Calculated properties

Calculations on the transition state of the gas-phase protolysis Rh(EtCp)(cod) + N2H4 → Rh(NH2NH)(cod) + EtCpH (singlet path; EtCpH: 1-ethylcyclopentadiene, cod: 1,5-cyclooctadiene) with ωB97X-D3(BJ) yield a Rh···C separation in the bond undergoing cleavage of 2.39 Å, a Mayer bond order (MBO) of the Rh–C bond being broken of 0.68, a H···N separation in the bond undergoing cleavage of 1.55 Å, a Mayer bond order (MBO) of the H–N bond being broken of 0.21, an incipient Rh–N bond distance of 2.02 Å and a Mayer bond order of the developing rhodium–nitrogen bond of 0.72.